DFT results

According to r2SCAN, rock salt AlN with Zr on 6.25% of the cation sites and compensating vacancies on 2.08% of the cation sites (stress-free, one quasi-random Al44Zr3N48 cell) (remark: not checked against measurements) has a unit-cell parameter a of 4.091 angstrom.
According to r2SCAN, Pca2₁ ZrO2 with Lu on 3.12% and Nb on 3.12% of the cation sites (zero external stress, random alloy modelled by one Zr30LuNbO64 SQS) (remark: not checked against measurements) has a unit-cell parameter a of 5.288 angstrom, a lattice constant b of 5.072 angstrom and a c-axis lattice constant of 5.099 angstrom.
At the LDA level, the rock-salt phase of MgO ((111) film at 0% biaxial strain, space group Fm-3m, pseudocubic axes a ≤ b ≤ c) (remark: not checked against measurements) shows a cell parameter a of 4.162 angstrom, a lattice parameter b of 4.162 angstrom, a c lattice parameter of 4.162 angstrom and a cell volume per formula unit of 18.02 Å^3.
According to LDA, TiO2 in the rutile structure with Ga on 2 of the Ti sites and 1 O site left vacant in 12 formula units (lowest arrangement found, stress-free, space group Pmm2, the ideal rutile cell's axes a ≤ b) (remark: not checked against measurements) has a cell parameter a of 4.549 angstrom, a lattice parameter b of 4.549 angstrom, a c lattice parameter of 2.928 angstrom, a cell volume per formula unit of 30.29 Å^3 and a maximum deviation of the cell angles from 90° of 1.2 deg.
At the r²SCAN+rVV10 level, (Al, F) co-doped rutile TiO2 with 1 Al replacing Ti and 1 F replacing O in 8 formula units (most stable configuration found, (110)-oriented film, -2% in-plane biaxial strain, Cm symmetry, axes of the ideal rutile cell, a ≤ b) (remark: not checked against measurements) shows a cell parameter a of 4.556 angstrom, a lattice parameter b of 4.556 angstrom, a c lattice parameter of 2.884 angstrom, a cell volume per formula unit of 29.90 Å^3 and a maximum deviation of the cell angles from 90° of 2.7 deg.
According to LDA, Pca2₁ Hf0.5Zr0.5O2 with 6.25% Ba on cation sites, compensated by vacancies on 3.12% of O sites ((111) growth plane, +2% biaxial strain, disorder represented by a single quasi-random Hf15Zr15Ba2O62 supercell) (remark: not checked against measurements; the polar phase is strongly distorted) has a unit-cell parameter a of 5.227 angstrom, a lattice constant b of 5.037 angstrom and a c-axis lattice constant of 5.108 angstrom.
At the r²SCAN+rVV10 level, the 180° DW on (11-20) in wurtzite-type Al0.667Sc0.333N (armchair domain wall, single random-alloy snapshot (240 sites)) shows a single-domain lattice constant a of 3.265 angstrom and a c-axis lattice parameter (single domain) of 4.984 angstrom.
According to r²SCAN+rVV10, halite-type Al0.67Sc0.33N with gadolinium replacing 16.7% of the host cations (zero external stress, random alloy modelled by one Al24Sc16Gd8N48 SQS) (remark: not checked against measurements) has a unit-cell parameter a of 4.412 angstrom.
At the r²SCAN+rVV10 level, Zr-substituted rutile TiO2 (3 Zr_Ti per 8-f.u. cell) (one quasirandom arrangement, vanishing stress tensor, sp. gr. Cm, ideal rutile crystal axes labeled so that a ≤ b) (remark: not checked against measurements) shows a cell parameter a of 4.696 angstrom, a lattice parameter b of 4.701 angstrom, a c lattice parameter of 3.068 angstrom, a cell volume per formula unit of 33.86 Å^3 and a maximum deviation of the cell angles from 90° of 0.2 deg.
At the PBEsol level, HfO2 (Pca2₁) doped with C at 3.12% of the cation sublattice (zero external stress, random alloy modelled by one Hf31CO64 SQS) (remark: not checked against measurements) shows a unit-cell parameter a of 5.227 angstrom, a lattice constant b of 5.024 angstrom and a c-axis lattice constant of 5.045 angstrom.
At the LDA level, GaN:Zn,O (layered hexagonal, planarity enforced, Zn = 2.08% of cations, O = 2.08% of anions) (zero external stress, random alloy modelled by one Ga47ZnN47O SQS) (remark: not checked against measurements) shows a unit-cell parameter a of 3.279 angstrom and a c-axis lattice constant of 4.677 angstrom.
At the r2SCAN level, Zn and Zr co-doped wurtzite AlN (8.33% and 8.33% of cation sites, respectively) ((0001) growth plane, -2% biaxial strain, disorder represented by a single quasi-random Al40Zn4Zr4N48 supercell) (remark: not checked against measurements) shows a unit-cell parameter a of 3.105 angstrom and a c-axis lattice constant of 5.089 angstrom.